DFT results

Ge2N2O (Imm2) was studied in PBEsol (remark: doubtful: it includes the strain energy of another functional's geometry), where its energy relative to the Cmc21 phase equals 24.92 meV/atom.
Within MACE-MPA-0 (machine-learned potential), intermetallic BiPd (P6_3/mmc) is found to have an energy relative to the Cmc21 phase of -9.11 meV/atom.
VTaO4 (I41md) was studied in PET-OMat-S (machine-learned potential), where its energy relative to the Cmc21 phase equals -148.2 meV/atom.
NiAs (nickel arsenide) (F-43m) was studied in SevenNet-l3i5 (machine-learned potential) (remark: doubtful), where its energy relative to the Cmc21 phase equals 278.8 meV/atom.
SnO (tin oxide) (F-43m) was studied in MACE-MPA-0 (machine-learned potential) (remark: doubtful: it includes the strain energy of another functional's geometry), where its energy relative to the Cmc21 phase equals 378.8 meV/atom.
Within PBE, Na2NiO2 (sodium nickel oxide) (I4/mmm) (remark: doubtful) is found to have an energy relative to the Cmc21 phase of 60.11 meV/atom.
Al2O3 (aluminum oxide) (R-3) was studied in PBEsol, where its energy relative to the Cmc21 phase equals -61.60 meV/atom.